## Pt4NiAl2Si3 (Amm2)
DFT (PBEsol) results
lowest q = 0 optical phonon frequency ν_opt (minus sign if imaginary): -51.60 cm⁻¹

## wurtzstannite copper cadmium germanium sulfide, +0.5% biaxial strain in the (010) plane
PET-MAD-S 1.6 (machine-learned potential) results
strain energy: 0.369 meV atom⁻¹
avg. in-plane stress (+ = tension): 0.582 GPa